Computed values

r²SCAN gives a Zn atom (bonded to 4 O; 3.75 Å from the defect) at interstitial H (charge -1; as H on metal; nearest metals Zn at 1.6 Å, In at 2.1 Å, Zn at 2.1 Å, Ga at 3.0 Å and In at 3.2 Å) in low-density non-crystalline InGaZnO4 (mass density 4.75 g/cm³) (remark: such values missed their lab check; a learned potential made the glass; usually not the lowest form at this charge) a quadrupole coupling C_Q of ⁶⁷Zn of 26.1 MHz and a field-gradient asymmetry η of 0.78.